Simulation summary

1. chlorinated m-HfO₂(1̄11), Cl areal density 9.2 × 10¹⁴ cm⁻², ligand transfer Cl* + Zn(CH3)2 → CH3* + ZnCl(CH3), which hands CH3 to a top Hf atom (originally bonded to 4 O and 3 Cl), 1.31 nm² cell: ωB97M-V//r²SCAN+rVV10 (remark: r2SCAN+rVV10 missed its lab check on barriers; includes the strain of a crowded layer; the product has a lower form) overall barrier (largest rise from any state to a later one, desorption included) 1.92 eV
2. Ba-doped tetragonal (P42/nmc) HfO₂ with Ba on 6.25% of cation sites and compensating vacancies on 3.12% of O sites, clamped to the polar phase's (001) plane at -2% biaxial strain, in its own lowest orientation, one quasi-random Hf30Ba2O62 cell: PBEsol (remark: not checked against measurements; the tetragonal cell is distorted, and is tetragonal only on average) mean optical permittivity 5.08
3. amorphous In-Ga-Zn oxide (In:Ga:Zn = 1:1:4), O atom (bonded to 2 Ga and 1 Zn; 2.77 Å from the defect) at an O vacancy with one H 3.8 Å away (charge -1; as H on metal; the missing O was bonded to 1 In, 1 Ga and 2 Zn; the metals nearest to the vacant site are Zn at 1.6 Å, In at 1.6 Å, Zn at 2.1 Å, Zn at 2.4 Å and Ga at 2.9 Å): r²SCAN (remark: such values missed their lab check; a learned potential made the glass; it may ionize in a larger cell; metals trap two of the electrons, and in HSE06 such forms are almost never as stable as charge +1) quadrupole coupling C_Q of ¹⁷O 4.95 MHz, field-gradient asymmetry η 0.34
4. gas-phase dissociation As(OH)(OiPr)2⁻ (in loosely held pieces) → As(OH)(OiPr)⁻ + OiPr: ωB97M-V//ωB97X-D3(BJ) (remark: not checked against measurements) dissociation energy at 0 K 2.89 eV
5. amorphous multicomponent oxide with In, Ga and Zn cations in a mole ratio of 1:3:6, O atom (bonded to 2 In and 2 Zn; 2.55 Å from the defect) at interstitial H (charge +1; as a hydroxyl; nearest metals Zn at 2.3 Å, Zn at 2.4 Å, Zn at 2.5 Å, Zn at 2.6 Å and In at 2.8 Å): LAK on r²SCAN geometries (remark: such values missed their lab check; a learned potential made the glass; includes a lasting rearrangement of the glass) quadrupole coupling C_Q of ¹⁷O 2.07 MHz
6. amorphous In-Ga-O with In:Ga = 1:2, O atom (bonded to 3 In and 1 Ga; 3.73 Å from the defect) at an O vacancy (charge +2; the missing O was bonded to 2 In and 2 Ga; nearest metals In at 2.0 Å, Ga at 2.3 Å, Ga at 2.4 Å, In at 2.5 Å and In at 3.5 Å): r²SCAN (remark: such values missed their lab check; a learned potential made the glass; the sign means little, as η is near 1) quadrupole coupling C_Q of ¹⁷O -2.04 MHz, field-gradient asymmetry η 0.99
7. GB diffusion of Be in the Σ5 (210)[001] symmetric tilt GB of fcc Rh: PBEsol (remark: the same calculation in r2SCAN missed its lab check) segregation energy from its most stable site in bulk Rh (negative if bound) -1.27 eV
8. ordered Hf₀.₅Zr₀.₅O₂ [Pc], Mg-W pair (MgHf–WHf), polar orthorhombic phase, Hf and Zr in alternate (001) planes, charge -2, spin 1, about C1 symmetry, nucleus: Zr with 7 O at 2.07 to 2.31 Å, 3.4 Å from the atom with the most spin: DD-PBE0 on HSE06 geometries (remark: not checked against measurements) quadrupole coupling eQVzz/h of ⁹¹Zr -20.7 MHz